{"formula": "carbon", "sg": "Fd-3m", "case": "C primary knock-on atom (PKA), struck atom bonded to 4 C, 39.1 eV transferred, single event, 184 atoms per cell, 0 K, initial momentum along [-1 -0.52 -0.09], 43° off the direction to a bonded atom, C lying 2.4 Å downrange at a lateral offset of 0.8 Å", "xc": "r²SCAN molecular dynamics", "number of vacant C sites left": 0.00, "number of atoms left out of place (interstitial, shifted or on another element's site)": 3, "number of atoms that took a like atom's site": 1, "final distance of the struck atom from its site [Å]": 2.1}
{"formula": "silicon carbide", "sg": "P63mc", "case": "C primary knock-on atom (PKA), single 29.7 eV recoil event, 4H structure, one of the nonequivalent lattice sites, 4-fold coordinated by Si, 192-atom simulation cell, T = 0 K, initial velocity along [0.59 -1 0.41 -0.04] at 34° to a nearest-neighbor direction, aimed 0.4 Å wide of the C atom 3.0 Å ahead", "xc": "r²SCAN molecular dynamics", "number of vacant C sites left": 1, "number of vacant Si sites left": 0.00, "number of atoms left out of place (interstitial, shifted or on another element's site)": 1, "number of atoms that took a like atom's site": 0.00, "final distance of the struck atom from its site [Å]": 4.3}